{"compound": "amorphous Si3N4 with 4.3 × 10¹⁴ F/cm² and 4.3 × 10¹⁴ NH/cm²", "system": "etch step (*N)2(*NH)SiF + H2O(g) → (*N)2SiF(OH)···*NH2 (H2O adding across the Si-N back bond (to *NH)), Si with F at 1.59 Å and N at 1.69, 1.80 and 1.84 Å in the initial state, 1.16 nm² per cell", "method": "rev-vdW-DF2//r²SCAN+rVV10", "remark": "not checked against measurements; one patch of a glass that a learned potential made; one site of one small amorphous model; the surface is metastable, as it has a lower form", "reactant adsorption energy (negative if bound) [eV]": -0.58}
{"compound": "m-HfO2(-111) chlorinated to 9.2 Cl per nm²", "system": "ligand transfer Cl* + HBr → Br* + HCl, which hands Br to a top Hf atom (originally bonded to 4 O and 3 Cl), 1.31 nm² supercell", "method": "r²SCAN+rVV10", "remark": "not checked against measurements; includes the strain of a crowded layer", "adsorption energy before reaction (negative if bound) [eV]": -0.23}
{"compound": "Ge(100) (2×1) dimer surface, one SH and one H per dimer, SH on the same-side atom of successive dimers", "system": "reaction S-H* + WF6 → S-WF5* + HF (first ligand exchange), 1.28 nm² supercell", "method": "RPBE//r²SCAN+rVV10", "remark": "not checked against measurements", "adsorption energy before reaction (negative if bound) [eV]": 0.30, "reaction energy after desorption of the gaseous product, relative to the separated reactants [eV]": 0.89, "reaction energy from separated reactants to adsorbed products, before desorption [eV]": 1.41, "product desorption energy [eV]": -0.52}
{"compound": "bare monoclinic ZrO2(-111)", "system": "reaction Zr(NMe2)4 → Zr(NMe2)3* + NMe2* (dissociative adsorption), 1.33 nm² cell", "method": "r²SCAN+rVV10", "remark": "not checked against measurements", "reactant adsorption energy (negative if bound) [eV]": -3.69, "E_product − E_separated reactants at the lowest-energy site found [eV]": -4.01}
{"compound": "amorphous GaF3", "system": "ligand transfer F* + Sn(acac)2 → acac* + SnF(acac), which hands acac to a top Ga atom (originally bonded to 5 F), 1.39 nm² supercell", "method": "RPBE//r²SCAN+rVV10", "remark": "not checked against measurements; one site of one small amorphous model", "adsorption energy before reaction (negative if bound) [eV]": -0.55, "ΔEr from isolated reactants to desorbed products [eV]": -0.89, "reaction energy from the separated reactants to the adsorbed products, before desorption [eV]": -0.52, "E_des of the gaseous product [eV]": -0.37}
{"compound": "otherwise H-covered InN(0001)", "system": "reaction H2O(g) + C2H5* → OH* + C2H6(g) (exchange with a surface group; the molecule's H atom bonds to the surface group's C atom, and the rest of the molecule stays on the surface) at a surface In atom, H on three top atoms in four, a neighbouring In bears H, 1.30 nm² cell", "method": "ωB97M-V//r²SCAN+rVV10", "remark": "not checked against measurements", "adsorption energy before reaction (negative if bound) [eV]": -1.18, "reaction energy after desorption of the gaseous product, relative to the separated reactants [eV]": -0.79, "reaction energy from separated reactants to adsorbed products, before desorption [eV]": -1.15, "product desorption energy [eV]": 0.36}
{"compound": "clean AlN(000-1)-2×2 with Al adatoms", "system": "reaction Al(CH3)3(g) → Al(CH3)2* + CH3* (dissociative adsorption; Al(CH3)2 goes to the N rest atom and CH3 to the Al adatom) at an adatom and the nearest rest atom (bare Al and bare N), 1.00 nm² cell", "method": "HSE06-D3(BJ)//r²SCAN+rVV10", "remark": "not checked against measurements", "adsorption energy before reaction (negative if bound) [eV]": -3.89}
{"compound": "hydroxylated anatase TiO2(001), with 4.7 terminal OH per nm²", "system": "reaction O-H* + Ti(OtBu)4 → O-Ti(OtBu)3* + tBuOH (first ligand exchange), 1.28 nm² cell", "method": "r²SCAN+rVV10", "remark": "not checked against measurements; crowded by its periodic images", "adsorption energy before reaction (negative if bound) [eV]": -1.33}